## freestanding (001)-oriented film of GeO<sub>2</sub> in the α-PbO<sub>2</sub> structure (Pbcn, 6 cation layers thick), indices based on a 4.3 × 5.3 × 4.8 Å unit cell, 2×1 supercell, coverage of 2 H<sub>2</sub>O per 46 Å² on each side
r²SCAN on r²SCAN+rVV10 geometries results
remark: not checked against measurements
total energy referenced to the bulk P42/mnm rutile phase and isolated H<sub>2</sub>O molecules (T = 0 K): 214.8 meV per cation
excess energy of the underlying bulk polymorph over bulk rutile (P42/mnm): 108.8 meV per cation